Formula & Symmetry & Method & Remark & E$_{f}$ [eV atom⁻¹] & observed \\
\hline
Sc2ZrNiCu2Ga3 & Amm2 & r²SCAN & - & -0.58 & - \\
CuGeAsSe & R3m & HSE06 & doubtful: it includes the strain energy of another functional's geometry & -0.23 & - \\
CdZn4Te5 & I-4 & PBEsol & - & -0.39 & - \\
NiAu4Sn10 & R-3m & SOGGA & doubtful: it includes the strain energy of another functional's geometry & -0.18 & - \\
Rb$_{2}$KTaNb$_{2}$O$_{9}$ & P3m1, trigonal & HSE06 & - & -2.58 & - \\
CsKNa$_{2}$Se$_{2}$ & P2$_{1}$/m, monoclinic & HSE06 & - & -1.20 & - \\
LiBiF$_{4}$ & I4$_{1}$/a, tetragonal & PBEsol+D3(BJ) & doubtful: it includes the strain energy of another functional's geometry & -2.62 & - \\
V$_{2}$TiGa$_{2}$ & P4/mbm, tetragonal & PBEsol & - & -0.25 & - \\
CaSiO$_{3}$-walstromite & - & HSE06 & - & -3.12 & formation enthalpy = -1630 kJ/mol (wollastonite, 298 K, derived from reaction equilibria, phase equilibrium experiments) \\
Sc$_{6}$As$_{2}$S & C2/m, monoclinic & BEEF-vdW & doubtful: it includes the strain energy of another functional's geometry & -1.05 & - \\
KZnP & P63/mmc & rVV10 & - & -0.52 & - \\
WRu$_{2}$Zn & P4/mmm, tetragonal & MACE-MPA-0 (machine-learned potential) & - & -0.09 & - \\